Simulation summary

Calculations on Pb2ZrGeO6 (#160) with r²SCAN yield a shear modulus of 64 GPa and a tensile modulus of 169 GPa.
With r2SCAN+D4, we obtain for HfTiTe (P4/nmm) (remark: the magnetic order is undecided) a net spin moment of 0.0 μB per atom.
With r2SCAN+U, we obtain for 2H delafossite CuCoO2 (temperature: 300) a c-axis lattice thermal conductivity at 300 K from the Boltzmann transport equation with r2SCAN+U of 122.83 W/mK.
With PBEsol, we obtain for V5CN4 (#187) a net spin moment of 0.0 μB per atom.
Calculations on the RuOsSi4(110) surface (#64) with r²SCAN yield a workfunction of 4.9 eV.
With r²SCAN, we obtain for LaGaGeO5 (#55) a calculated bandgap energy of 3.9 eV.
With HSE06, we obtain for MgBe2Cl6 (Pbcn) a calculated minimum vertical gap between the valence and conduction bands of 6.65 eV, a calculated density of 2.15 g/cm^3 and an energy relative to competing phases of 83 meV per atom.
With r²SCAN, we obtain for the Zr2CuSb3(001) surface (#115) a surface formation energy of 0.7 J/m2.
Calculations on Ag2ZnSiTe4 (#82) (temperature: 300) with r²SCAN yield a highest principal lattice thermal conductivity (LTC) at 300 K from an r2SCAN phonon BTE calculation of 1.29 W/mK, a mean κ_lat at 300 K with no phonon–isotope scattering (r2SCAN phonon BTE) of 1.28 W/mK, a four-phonon contribution to the total scattering rate of heat-carrying phonons at 300 K (BTE, r2SCAN) of 23.0 %, a κ-weighted median phonon MFP (r2SCAN, BTE, 300 K) of 59.8 nm, an aa component of the lattice thermal conductivity tensor at 300 K (BTE with r2SCAN force constants) of 1.29 W/mK and a lattice contribution to the thermal conductivity along b at 300 K (Boltzmann transport, r2SCAN meta-GGA) of 1.29 W/mK.
Calculations on Sc3SiO (#221) with r²SCAN yield a cell volume per atom of 16 Å^3/atom.
Calculations on NiHfO3 (R-3) with r2SCAN+U yield a formation energy from the elements of -2.7 eV atom⁻¹.
Calculations on WFe7Al18Si4 (#146) with r²SCAN yield a net spin moment of 0.0 μB per atom.
Calculations on Mn3Fe2N3 (#139) (j: 1.2, double counting: fixed, bands: r2scan, kelvin: 600, wavelength: 5000) with r2SCAN+DMFT at 600 K with J = 1.2 eV, no U on the anions and a fixed double counting, paramagnetic, from the conductivity under 0.5 eV yield an effective plasma frequency ω_p from the DMFT optical spectral weight below 0.5 eV of 3.18 eV.
Calculations on Li2Al4NbVN8 (P21) with r²SCAN yield a cell volume per atom of 11 Å^3/atom.
With HSE06, we obtain for Y7O6F9 (#7) a calculated bandgap energy of 6.5 eV.
With r2SCAN+U, we obtain for inverse spinel nickel(II) aluminate (#74) a shear modulus of 119 GPa and a tensile modulus of 304 GPa.